First-principles data

Within DFT (r2SCAN), HfZr3Bi2 [Cmmm] is found to have a ρλ along the worst axis of 27.6 ×10⁻¹⁶ Ω m².
tetragonal InSn₂Se₄ [I-42d, No. 122] was studied in r2SCAN+rVV10, where its ρλ along the worst axis equals 50.4 ×10⁻¹⁶ Ω m².
Within DFT (r2SCAN), monoclinic Ti₃Ni₂Pd₂As₄ [Pm, No. 6] is found to have a ρλ along the worst axis of 114 ×10⁻¹⁶ Ω m².
Within DFT (r2SCAN), tetragonal Mg₃AgGa₁₂ [P4/mmm, No. 123] is found to have a ρλ along the worst axis of 10.1 ×10⁻¹⁶ Ω m².
Within DFT (r2SCAN), Y3RhO [Cmcm] is found to have a ρλ along the worst axis of 53.5 ×10⁻¹⁶ Ω m² and a transport spin polarization of 7 %.
Within DFT (r2SCAN), CaNi3RhC [P6/mmm] is found to have a ρλ along the worst axis of 31.1 ×10⁻¹⁶ Ω m².
Within DFT (r2SCAN), Sc2Re3Al [P63/mmc] is found to have a ρλ along the worst axis of 18.1 ×10⁻¹⁶ Ω m².
Within DFT (r2SCAN), hexagonal IrZn₂Si [P6₃/mmc, No. 194] is found to have a ρλ along the worst axis of 65.1 ×10⁻¹⁶ Ω m².
tetragonal Mg₃Au₁₃ [P4mm, No. 99] was studied in DFT (r2SCAN), where its ρλ along the worst axis equals 17.7 ×10⁻¹⁶ Ω m².
Ni2InS3 [P-3m1] was studied in DFT (r2SCAN), where its ρλ along the worst axis equals 57.8 ×10⁻¹⁶ Ω m².
TiAg9 [C2/m] was studied in DFT (r2SCAN), where its ρλ along the worst axis equals 24.5 ×10⁻¹⁶ Ω m².
SrYMg2Ni8 [R3m] was studied in DFT (r2SCAN), where its ρλ along the worst axis equals 18.4 ×10⁻¹⁶ Ω m² and its transport spin polarization equals 13 %.
Hf2ZnGa3 [Cmmm] was studied in DFT (r2SCAN), where its ρλ along the worst axis equals 17.9 ×10⁻¹⁶ Ω m².
Within DFT (r2SCAN), orthorhombic Pd₄Cu₅ [Immm, No. 71] is found to have a ρλ along the worst axis of 12.7 ×10⁻¹⁶ Ω m².
Within DFT (r2SCAN), monoclinic Ba₂Mg₉In₃ [C2/c, No. 15] is found to have a ρλ along the worst axis of 43.0 ×10⁻¹⁶ Ω m².
Within DFT (r2SCAN), rhombohedral Hf₂Co₁₇ [R-3m, No. 166] is found to have a ρλ along the worst axis of 17.0 ×10⁻¹⁶ Ω m² and a transport spin polarization of 69 %.
Within DFT (r2SCAN), orthorhombic Sc₃MoB₇ [Cmcm, No. 63] is found to have a ρλ along the worst axis of 67.3 ×10⁻¹⁶ Ω m².
Within DFT (r2SCAN), rhombohedral Li₂BaCd₂Ge₂ [R-3m, No. 166] is found to have a ρλ along the worst axis of 56.0 ×10⁻¹⁶ Ω m².
monoclinic YSc₂ZrAs₄ [P2/m, No. 10] was studied in DFT (r2SCAN), where its ρλ along the worst axis equals 24.1 ×10⁻¹⁶ Ω m².
orthorhombic Ba₃Pd₉Sn₂ [Immm, No. 71] was studied in DFT (r2SCAN), where its ρλ along the worst axis equals 102 ×10⁻¹⁶ Ω m².
Within r2SCAN+rVV10, LaCo [R-3m] is found to have a ρλ along the worst axis of 60.2 ×10⁻¹⁶ Ω m² and a transport spin polarization of 7 %.
Cu3Si [Imm2] was studied in DFT (r2SCAN), where its ρλ along the worst axis equals 10.3 ×10⁻¹⁶ Ω m².
rhombohedral Sr₂FePdO₆ [R-3, No. 148] was studied in r2SCAN+U, where its ρλ along the worst axis equals 48.8 ×10⁻¹⁶ Ω m² and its transport spin polarization equals -99 %.
tetragonal CaRhPtGa₂ [P4/nmm, No. 129] was studied in DFT (r2SCAN), where its ρλ along the worst axis equals 25.2 ×10⁻¹⁶ Ω m².
Within DFT (r2SCAN), rhombohedral Pd₃Zn₃Si [R-3m, No. 166] is found to have a ρλ along the worst axis of 12.3 ×10⁻¹⁶ Ω m².
Within r2SCAN+U, trigonal CoGeRuO₆ [P-31c, No. 163] is found to have a ρλ along the worst axis of 38.7 ×10⁻¹⁶ Ω m² and a transport spin polarization of -100 %.
tetragonal LaAu₂Ga₂ [I4/mmm, No. 139] was studied in DFT (r2SCAN), where its ρλ along the worst axis equals 13.5 ×10⁻¹⁶ Ω m².
orthorhombic ZrGaH [Pnma, No. 62] was studied in DFT (r2SCAN), where its ρλ along the worst axis equals 43.0 ×10⁻¹⁶ Ω m².
Within DFT (r2SCAN), tetragonal CaAg₂As₂ [I4/mmm, No. 139] is found to have a ρλ along the worst axis of 24.5 ×10⁻¹⁶ Ω m².
Within DFT (r2SCAN), monoclinic Ti₄TaFe [C2/m, No. 12] is found to have a ρλ along the worst axis of 22.0 ×10⁻¹⁶ Ω m² and a transport spin polarization of 20 %.
monoclinic La₂Pt₆Ge [C2/m, No. 12] was studied in DFT (r2SCAN), where its ρλ along the worst axis equals 26.2 ×10⁻¹⁶ Ω m².
tetragonal Pd₄Pt₄Sb [I4/mmm, No. 139] was studied in DFT (r2SCAN), where its ρλ along the worst axis equals 9.89 ×10⁻¹⁶ Ω m².